(101) surface of α-cristobalite SiO<sub>2</sub> with 4.9 Q³ silanols per nm², reaction O-SiHCl2* + OH → O-SiCl2* + H2O (hydrogen abstraction by a radical; following O-H* + SiHCl3 → O-SiHCl2* + HCl; the grafted Si is bonded to one O of the surface), 1.63 nm² cell
functional: transition-state theory on HSE06-D3(BJ)//r²SCAN+rVV10 with a CCSD(T) cluster correction
remark: not checked against measurements; a higher saddle may lie on the way; depends by tenths of an eV on whether the radical is hydrogen-bonded; depends on whether the radical takes a hydrogen bond; the saddle covers only a later part of the step
log10 k<sub>forward</sub> in s⁻¹ out of the initial state at 300 °C: -1.3
log10 k<sub>forward</sub> in s⁻¹ out of the initial state at 400 °C: 0.6

Ni at the (21-31) twin GB in Ru (hcp), substituting for Ru, 3.21 solute atoms per nm²
functional: r²SCAN + Landauer transport
remark: this method missed its lab check on pure metals' clean boundaries; may not be converged
ΔRA relative to the clean boundary: 0.039 fΩ m²
specific resistance: 0.807 fΩ m²
1 − T̄ (T̄ = mean electron transmission probability): 55.0 %
ballistic Landauer conductance per unit area: 0.6817 ×10¹⁵ S/m²

bulk solid phase of LaCl<sub>3</sub> (P63/m), etch reaction LaCl3(s) + 2 SMe2(g) → LaCl3(SMe2)2(g)
functional: r²SCAN+rVV10
energy change of the overall reaction per etched atom: 1.48 eV

alpha-alumina, W dopant on an Al site, net spin 2 μB at charge -1 and 1 μB at charge -2
functional: HISS
remark: one charge is never the lowest (negative U); a lower state was found
ΔQ (-1/-2): 5.81 amu^½ Å
ΔR<sub>max</sub> between charge states -1 and -2: 0.53 Å